* amorphous In-Ga-Zn oxide (In:Ga:Zn = 1:1:2), O atom (bonded to 1 In, 1 Ga and 2 Zn; 2.76 Å from the defect) at interstitial H (charge -1; as H on metal; nearest metals Zn at 1.6 Å, In at 1.9 Å, Ga at 2.5 Å, Ga at 3.0 Å and Ga at 3.4 Å): r2SCAN meta-GGA (remark: not checked against measurements; a learned potential made the glass; usually not the lowest form at this charge; includes a lasting rearrangement of the glass; without the cell's charged background, about 0.2 eV higher per unit of positive charge; with the core hole its sign may differ) initial-state O 1s binding-energy shift (relative to its element's mean in the defect-free film) 0.26 eV, initial-state O 1s binding-energy shift (relative to the same atom without the defect) -0.04 eV
* an O vacancy near the interface of amorphous SiO2 on β-Ga2O3(-201), 4.2 Å into the amorphous SiO2 from interface 2, at a site bonded to 2 Si, Fermi level at the VBM of β-Ga2O3, against O2 molecules: r2SCAN meta-GGA (remark: one site in one model; not checked against measurements) formation energy (charge +2) 1.38 eV, formation energy (charge +1) 3.59 eV, formation energy (charge 0) 6.17 eV
* wurtzite ZnO [P6_3mc], (V_Zn–N_O) defect complex, charge state +1, C1 symmetry: r2SCAN meta-GGA (remark: the defect's name may not fit its relaxed structure) bond length N-O (at the defect) 1.241 Å, net spin moment 2 μB
* fivefold-coordinated site on ScF3(100), reaction Sc* + 3 F* + 3 Htfac(g) → Sc vacancy + Sc(tfac)3(g) + 3 HF(g) (tfac = trifluoroacetylacetonate) at a top Sc atom (originally bonded to 5 F), simulation cell with a 1.62 nm² cross-section parallel to the surface: ωB97M-V//r²SCAN+rVV10 (remark: r2SCAN+rVV10 missed its lab check on which materials etch; includes a rearrangement of the surface; the vacancy's form may be peculiar to r2SCAN+rVV10) overall reaction energy per atom removed 3.78 eV
* bare ruthenium (0001) substrate, band of the C-H stretch of CH bonded to two C and Ru (the higher in wavenumber of 2 such; 5 modes per cell) at the reacting site after the step RuCp2 → Ru(C5H5)* + C5H5*, cell covering 1.0 square nanometres: rev-vdW-DF2 (remark: such values missed their lab check in r2SCAN+rVV10; the product may have lower forms) harmonic wavenumber (intensity-weighted mean) 3153 cm-1
* single Co adatom on Pd-substituted Cu(100) (Pd in 1/4 of the top layer): transition-state theory on PBEsol with r²SCAN+rVV10's prefactor (remark: not checked against measurements; the added element's arrangement is assumed) rate per path of hopping in the easiest direction (25 °C) 0.47 s⁻¹, rate per path of hopping in the easiest direction (100 °C) 190 s⁻¹, rate per path of hopping in the easiest direction (250 °C) 170000 s⁻¹, rate per path of hopping in the easiest direction (400 °C) 7.3e+06 s⁻¹
* polar orthorhombic (Pca21) Hf0.5Zr0.5O2 with Mg on 3.12% of the cation sites and W on 3.12% of the cation sites, stress-free, one quasi-random Hf15Zr15MgWO64 cell, uniform polarization reversal with the polar and spacer layers swapping roles: DFT-LDA (remark: the same calculation in r2SCAN+rVV10 missed its lab check; another path to the same state is lower; real films switch at far lower fields) intrinsic coercive field from the path's steepest slope (forward) 17.0 MV/cm, intrinsic coercive field from the path's steepest slope (backward) 15.3 MV/cm
* amorphous indium gallium zinc oxide with an atomic ratio of In:Ga:Zn = 2:1:2, In atom (bonded to 6 O; 3.91 Å from the defect) at an O vacancy holding two H (charge 0; as two H on metals; the missing O was bonded to 2 In and 1 Zn; nearest metals Zn at 2.0 Å, In at 2.1 Å, Zn at 2.9 Å, In at 3.1 Å and Zn at 3.4 Å): LAK on r²SCAN geometries (remark: such values missed their lab check, which had only other elements; a learned potential made the glass; includes a lasting rearrangement of the glass) quadrupole coupling C_Q of ¹¹⁵In 333 MHz
* amorphous In-Ga-Zn oxide (In:Ga:Zn = 4:1:1), In atom (bonded to 5 O and 1 H; to 6 O without the defect; 2.04 Å from the defect) at an O vacancy holding one H (charge +1; as H on metal; the missing O was bonded to 3 In and 1 Zn; nearest metals In at 2.2 Å, In at 2.3 Å, Zn at 2.5 Å, In at 2.6 Å and Ga at 3.3 Å): r2SCAN meta-GGA (remark: such values missed their lab check, which had only other elements; a learned potential made the glass) quadrupole coupling C_Q of ¹¹⁵In 116 MHz, field-gradient asymmetry η 0.20
* non-crystalline Ga-Zn oxide of metal composition Ga:Zn = 5:1, O atom (bonded to 3 Ga; 2.82 Å from the defect) at an O vacancy holding one H (charge -1; as H on metal; the missing O was bonded to 3 Ga; nearest metals Ga at 1.6 Å, Ga at 1.7 Å, Ga at 2.1 Å, Ga at 3.2 Å and Ga at 3.6 Å): r2SCAN meta-GGA (remark: not checked against measurements; a learned potential made the glass; metals trap two of the electrons; without the cell's charged background, about 0.2 eV higher per unit of positive charge; with the core hole its sign may differ) initial-state O 1s binding-energy shift (relative to its element's mean in the defect-free film) -0.36 eV, initial-state O 1s binding-energy shift (relative to the same atom without the defect) -0.17 eV
* single layer of SnS-type SnGeSSe with Ge and Se in the upper sublayer and Sn and S in the lower sublayer, undisplaced configuration, polar-phase lattice constants: HSE06 on r²SCAN+rVV10 geometries (remark: not checked against measurements) energy relative to the polar form 291.77 meV per 4-atom cell
* amorphous indium gallium zinc oxide with an atomic ratio of In:Ga:Zn = 1:2:1, O atom (bonded to 2 Ga and 1 Zn; 3.73 Å from the defect) at interstitial H (charge -1; as a hydroxyl; nearest metals Ga at 2.4 Å, Ga at 2.4 Å, In at 2.8 Å, Ga at 2.9 Å and Ga at 3.0 Å): r2SCAN meta-GGA (remark: such values missed their lab check; a learned potential made the glass; it may ionize in a larger cell; metals trap two of the electrons, and in HSE06 such forms are almost never as stable as charge +1; includes a lasting rearrangement of the glass) quadrupole coupling C_Q of ¹⁷O 5.26 MHz, field-gradient asymmetry η 0.13
* alpha-cristobalite SiO2 (101) surface carrying 4.9 × 10¹⁴ single silanols/cm², band of the rock of CH3 bonded to N (mixed with the antisymmetric deformation of CH3 bonded to N; the highest in wavenumber of 3 such; one mode per cell) at the reacting site before the step O-Hf(C5H5)(NMe2)(OH)* + H2O → O-Hf(C5H5)(OH)2* + HNMe2 (earlier: HfCp(NMe2)3 binds at O-H and loses NMe2 as HNMe2, then H2O replaces the grafted group's NMe2 with OH, releasing HNMe2), cell covering 1.6 square nanometres: r²SCAN+rVV10 (remark: not checked against measurements) infrared intensity (per cell, field normal to the surface) 7.4 km/mol
* non-crystalline In-Zn oxide of metal composition In:Zn = 2:1, O atom (neighbours Zn at 1.94 Å (which has 4 O), Zn at 2.05 Å (4 O), In at 2.16 Å (6 O), In at 2.33 Å (6 O)), quenched structure 1, no defects, broadening of 1 eV, energy axis shifted so the ZnO peak matches experiment: r²SCAN with a full core hole (remark: not checked against measurements; a learned potential made the glass) peak cross-section of the O K-edge absorption (the only peak) 1.06 Mb
* alpha-Ge, (H_i–V_Ge) defect complex, most stable geometry for each charge state: DD-r²SCAN relaxation volume (charge 0) -8.8 Å³, slope of the formation energy with tensile biaxial strain in the (001) plane (charge 0, minimum over orientations) 20 meV/%, slope of the formation energy with tensile biaxial strain in the (001) plane (charge 0, maximum over orientations) 119 meV/%, slope of the formation energy with tensile strain under uniaxial stress along [110] (charge 0, minimum over orientations) -12 meV/%, slope of the formation energy with tensile strain under uniaxial stress along [110] (charge 0, maximum over orientations) 128 meV/%
* amorphous Ga2O3, O atom (neighbours Ga at 1.85 Å (which has 4 O), Ga at 1.88 Å (4 O), Ga at 1.88 Å (2 O); 2.6 Å from the defect) at an O vacancy holding one H (charge 0; as H on metal; the missing O was bonded to 3 Ga; nearest metals Ga at 1.9 Å, Ga at 2.2 Å, Ga at 2.3 Å, Ga at 3.0 Å and Ga at 3.5 Å): LAK on r²SCAN geometries (remark: not checked against measurements; a learned potential made the glass; this form is never the stable one in HSE06) isotropic ¹⁷O hyperfine coupling -82.0 MHz, principal ¹⁷O hyperfine value (smallest in size) -72.0 MHz, principal ¹⁷O hyperfine value (middle in size) -73.0 MHz, principal ¹⁷O hyperfine value (largest in size) -102 MHz
* Ge-doped ZnO (P63mc, 2.08% of Zn sites substituted, 8.8×10²⁰ cm⁻³), non-SOC calculation, ordered array of charge-neutral dopants, undoped r2SCAN cell parameters, dopant point group 3m: LAK on r²SCAN geometries (remark: the same calculation in HSE06 missed its lab check) optical effective mass along c (undoped host with as many electrons in rigid bands) 0.508 m_e, optical effective mass perpendicular to c (undoped host with as many electrons in rigid bands) 0.526 m_e
* ZrC [Fm-3m], Na migration by the vacancy mechanism, on Zr's site, paired with a vacancy of Zr, rich limits set by the pure elements or spontaneous vacancies, ignoring other compounds: r2SCAN meta-GGA (remark: this method missed its lab check; diffusion in real samples may be far faster) activation energy of diffusion with equilibrium vacancies (Zr-rich) 9.91 eV, activation energy of diffusion with equilibrium vacancies (C-rich) 8.77 eV
* NH2- and NH-covered beta-phase Si3N4(0001) (6.0 and 6.0 per nm², respectively), C atom (in a molecule with no bond to the surface; bonded to 3 H and O; one of 3 alike) of intact adsorbed SiPh(OMe)3, adsorption density 0.67 nm⁻²: PBEsol ΔSCF on r²SCAN+rVV10 geometries (remark: its lab check passed, but had no case like this) core-level C 1s binding energy (from the vacuum level of the adsorbate-free surface, calibrated to one measured line) 291.17 eV
* MgO(100)-supported Zn_3 cluster (bare support), lowest-energy structure found, unreacted with the surface: DFT (PBEsol) (remark: the same calculation in r2SCAN+rVV10 missed its lab check) binding energy per atom against isolated adatoms (positive if bound) 0.22 eV, energy to detach one atom as an isolated adatom 0.51 eV, energy per atom relative to the bulk metal 1.17 eV, binding energy per atom against free atoms (positive if bound) 0.41 eV
* ZrO2 in the polar orthorhombic (Pca2₁) phase with anion-site N (3.12%) and compensating vacancies on 1.56% of the O sites, film normal (001), 0% biaxial strain, Zr32O61N2 supercell, collective polarization reversal by polar-spacer layer role swap: DFT-LDA (remark: the same calculation in r2SCAN+rVV10 missed its lab check; real films switch at far lower fields) intrinsic coercive field from the path's steepest slope (forward) 8.6 MV/cm, intrinsic coercive field from the path's steepest slope (backward) 5.0 MV/cm
* monoclinic HfO2, (Ta_Hf–Al_Hf) defect complex, charge -1, spin 1/2, about C1 symmetry, nucleus: Ta with 7 O at 2.02 to 2.23 Å, part of the defect and with the most spin: PBEsol on HSE06 geometries (remark: transition-metal guests' couplings missed their lab check; much of the isotropic part may be the PAW potential's error; the PAW potential made test molecules' isotropic parts too large; the orbital term is left out, and may be large; the isotropic part lacks core polarization) isotropic ¹⁸¹Ta hyperfine coupling a -255 MHz
* melt-quenched amorphous InGaZnO4 (quench rate 270 K/ps), O atom (bonded to 2 Ga and 1 Zn; 3.01 Å from the defect) at an O vacancy with one H 4.0 Å away (charge -1; as H on metal; the missing O was bonded to 2 In and 1 Ga; the metals nearest to the vacant site are Zn at 1.7 Å, In at 2.0 Å, In at 2.5 Å, Zn at 3.0 Å and Ga at 3.5 Å): r2SCAN meta-GGA (remark: such values missed their lab check; a learned potential made the glass; it may ionize in a larger cell; metals trap two of the electrons, and in HSE06 such forms are almost never as stable as charge +1; the sign means little, as η is near 1) quadrupole coupling C_Q of ¹⁷O 3.12 MHz, field-gradient asymmetry η 0.96
* Si–N bond cleavage in Si(CH3)3-NHSiH3 (a cluster model of SiCN) by H2F3⁻ in aqueous solution, direct mechanism with no adduct intermediate, 3 additional explicit waters, etchant concentration 1 mol/L: ωB97M-V/SMD//B3LYP-D4 (remark: this method missed its lab check; ωB97M-V's Si-N barriers are far below those from measured etch rates) gas-phase electronic part of the Gibbs energy barrier at 25 °C 61.0 kJ/mol, continuum solvation part of the Gibbs energy barrier at 25 °C -70.1 kJ/mol, zero-point part of the Gibbs energy barrier at 25 °C 10.0 kJ/mol, thermal enthalpy part of the Gibbs energy barrier at 25 °C 3.2 kJ/mol, entropic (-TΔS) part of the Gibbs energy barrier at 25 °C 48.0 kJ/mol